[r²SCAN] Nb4Pd4Pt3 [C2/m]: R(450 nm) = 54 %, R(550 nm) = 54 %, R(633 nm) = 57 %, R(650 nm) = 58 %
[r²SCAN] Hf₄ZrPd [P4/mmm]: R(450 nm) = 51 %, R(550 nm) = 55 %, R(633 nm) = 58 %, R(650 nm) = 59 %
[r²SCAN] LaInGe2 [P42mc]: R(450 nm) = 60 %, R(550 nm) = 54 %, R(633 nm) = 56 %, R(650 nm) = 57 %
[r²SCAN] Zr₄Ni₂N [Fd3̄m]: R(450 nm) = 50 %, R(550 nm) = 46 %, R(633 nm) = 48 %, R(650 nm) = 48 %
[r²SCAN] Zn₅In [C2/m]: R(450 nm) = 80 %, R(550 nm) = 76 %, R(633 nm) = 75 %, R(650 nm) = 74 %
[r²SCAN] Sc₂Zn₁₅In₂ [R3̄m]: R(450 nm) = 70 %, R(550 nm) = 65 %, R(633 nm) = 62 %, R(650 nm) = 62 %
[r²SCAN] RhPd6Pt [P4/mmm]: R(450 nm) = 69 %, R(550 nm) = 73 %, R(633 nm) = 75 %, R(650 nm) = 75 %
[r²SCAN] Ga5Al7 [C2/m]: R(450 nm) = 94 %, R(550 nm) = 94 %, R(633 nm) = 94 %, R(650 nm) = 94 %
[r²SCAN] AgZnGa₂ [P4/mmm]: R(450 nm) = 84 %, R(550 nm) = 81 %, R(633 nm) = 76 %, R(650 nm) = 77 %
[r²SCAN] Ba₃Ni₂Ga₉ [Immm]: R(450 nm) = 49 %, R(550 nm) = 55 %, R(633 nm) = 57 %, R(650 nm) = 57 %
[r²SCAN] MgMoRh₆ [P4/mmm]: R(450 nm) = 71 %, R(550 nm) = 72 %, R(633 nm) = 69 %, R(650 nm) = 69 %
[r²SCAN] Zr₃NiRhIrAl₃ [P6̄]: R(450 nm) = 53 %, R(550 nm) = 60 %, R(633 nm) = 54 %, R(650 nm) = 55 %
[r²SCAN] Cu₃Al [Immm]: R(450 nm) = 51 %, R(550 nm) = 36 %, R(633 nm) = 87 %, R(650 nm) = 89 %
[r2SCAN+rVV10] Pt2Te4Cl [R-3m]: R(450 nm) = 60 %, R(550 nm) = 57 %, R(633 nm) = 54 %, R(650 nm) = 54 %
[r²SCAN] Ca₂Ni₃PtSi₄ [P4̄m2]: R(450 nm) = 45 %, R(550 nm) = 53 %, R(633 nm) = 58 %, R(650 nm) = 59 %
[r²SCAN] Ba₃In₂Ge₂ [Immm]: R(450 nm) = 46 %, R(550 nm) = 44 %, R(633 nm) = 43 %, R(650 nm) = 44 %
[r²SCAN] Mg₄Pt₃Zn [I4/mmm]: R(450 nm) = 66 %, R(550 nm) = 67 %, R(633 nm) = 73 %, R(650 nm) = 74 %
[r²SCAN] Ta₂Ga₃ [C2/m]: R(450 nm) = 50 %, R(550 nm) = 50 %, R(633 nm) = 53 %, R(650 nm) = 54 %
[r²SCAN] MnNi₂PdN [P4/mmm]: R(450 nm) = 45 %, R(550 nm) = 48 %, R(633 nm) = 54 %, R(650 nm) = 56 %
[r2SCAN+rVV10] Ag₂SnSbS₄ [Pmn2₁]: R(450 nm) = 44 %, R(550 nm) = 45 %, R(633 nm) = 42 %, R(650 nm) = 41 %
[r²SCAN] NaLi₄Cu₃F₁₂ [Im3̄]: R(450 nm) = 7 %, R(550 nm) = 10 %, R(633 nm) = 8 %, R(650 nm) = 8 %
[r²SCAN] Ca3Pd4Si4 [I-43m]: R(450 nm) = 41 %, R(550 nm) = 54 %, R(633 nm) = 55 %, R(650 nm) = 55 %
[r²SCAN] ScHf₃C₂Se₂ [P3m1]: R(450 nm) = 36 %, R(550 nm) = 40 %, R(633 nm) = 44 %, R(650 nm) = 46 %
[r²SCAN] Sc₂Zn₁₆Ge [R3m]: R(450 nm) = 66 %, R(550 nm) = 59 %, R(633 nm) = 60 %, R(650 nm) = 60 %
[r2SCAN+rVV10] CuTa₂Se₆ [C2/m]: R(450 nm) = 32 %, R(550 nm) = 36 %, R(633 nm) = 40 %, R(650 nm) = 39 %
[r²SCAN] Ta₄GeC₂N [P6̄m2]: R(450 nm) = 50 %, R(550 nm) = 55 %, R(633 nm) = 54 %, R(650 nm) = 54 %
[r²SCAN] ScCo₃GeC [P6/mmm]: R(450 nm) = 50 %, R(550 nm) = 48 %, R(633 nm) = 54 %, R(650 nm) = 54 %
[r²SCAN] Zr7Co3 [P63mc]: R(450 nm) = 57 %, R(550 nm) = 59 %, R(633 nm) = 60 %, R(650 nm) = 60 %
[r2SCAN+rVV10] Bi4InTe7 [P-3m1]: R(450 nm) = 72 %, R(550 nm) = 64 %, R(633 nm) = 58 %, R(650 nm) = 57 %
[r²SCAN] LiPd [P6̄m2]: R(450 nm) = 54 %, R(550 nm) = 58 %, R(633 nm) = 59 %, R(650 nm) = 60 %
[r²SCAN] Sr₃ScIn₄ [P4/mmm]: R(450 nm) = 55 %, R(550 nm) = 58 %, R(633 nm) = 59 %, R(650 nm) = 59 %
[r2SCAN+rVV10] Y₄AlSe₂ [Cmcm]: R(450 nm) = 41 %, R(550 nm) = 41 %, R(633 nm) = 44 %, R(650 nm) = 45 %